LaAg3In2 [Cmmm, orthorhombic]; LAK (remark: doubtful: it includes the strain energy of another functional's geometry); formation energy -0.24 eV atom⁻¹
Sn7Ge9 [P3m1, trigonal]; r²SCAN; formation energy 0.08 eV atom⁻¹
Mn3Ge [Fm-3m, cubic]; GGA-PBEsol (remark: doubtful); formation energy -0.16 eV atom⁻¹
CrGe2 [P6222]; HSE; formation energy 0.45 eV atom⁻¹
MgSiO3 post-perovskite [Cmcm, orthorhombic]; r²SCAN; formation energy -2.87 eV atom⁻¹; vs experiment: MgSiO3 (enstatite, Pbca): formation enthalpy = -1550 kJ/mol (298 K)
Zr2CuH2 [I4/mmm]; DFT-LDA (remark: doubtful: it includes the strain energy of another functional's geometry); formation energy -0.48 eV atom⁻¹
Li4PbSb2 [R-3m]; r²SCAN+rVV10; formation energy -0.55 eV atom⁻¹
VFe2Ni9 [Immm]; r²SCAN (remark: doubtful); formation energy -0.12 eV atom⁻¹